Calculated properties

[rev-vdW-DF2//r²SCAN+rVV10] bulk CuBr (F-43m), etch reaction CuBr(s) + 2 PMe3(g) → CuBr(PMe3)2(g) (remark: only r2SCAN+rVV10 has a lab check's verdict): energy of the overall reaction per atom removed = -0.93 eV